Calculations on the reaction CH2OH* → CH2* + OH* on Al-terminated RuAl(100) with harmonic transition-state theory on r2SCAN+rVV10//rev-vdW-DF2 (remark: the same calculation in rev-vdW-DF2 missed its lab check on barriers) yield a log10 of the forward rate constant in s⁻¹ (200 °C) of 7.7, a log10 of the forward rate constant in s⁻¹ (300 °C) of 8.8, a log10 of the forward rate constant in s⁻¹ (400 °C) of 9.6 and a log10 of the backward rate constant in s⁻¹ (300 °C, per site at unit coverages) of 2.0.
With r2SCAN+rVV10, we obtain for the reaction Cl* + BuSH → SBu* + HCl (BuSH = butanethiol) on HfO₂(1̄11) (monoclinic, chlorinated, terminal Cl 2.3/nm², bridging Cl 6.9/nm²) (A = 1.31 nm² per cell) (remark: this method missed its lab check on barriers; includes the strain of a crowded layer) an activation barrier (from the adsorbed state) of 1.72 eV and a transition-state energy (relative to the separated reactants) of 1.19 eV.
Calculations on the reaction Cl* + H* → HCl(g) (recombinative desorption) at the two atoms of one dimer (Si-Cl and Si-H) on otherwise clean Si(001)-2×1, with one Ge atom just under the site (2.36 nm² cell) with r2SCAN+rVV10 yield a zero-point correction to the reaction energy (to the separated products) of -0.08 eV.
Calculations on As on Si's site in Si2ON2 (Cmc21) with r2SCAN with HSE06 band edges (remark: this method missed its lab check on levels) yield a zero phonon line (hole capture at charge -1) of 3.54 eV, a relaxation energy (hole capture at charge -1) of 1.26 eV, a mean phonon energy (hole capture at charge -1) of 72 meV, a lower bound on the Huang Rhys factor (hole capture at charge -1) of 17.4, a classical barrier to nonradiative capture (hole capture at charge -1) of 1.03 eV and an emission width at 300 K (hole capture at charge -1) of 0.76 eV.